Calculations on a two-dimensional crystal of 4H-silver monoiodide (P6₃mc, No. 186) (1 ML) with HISS yield an E_vac − E_CBM of 3.19 eV.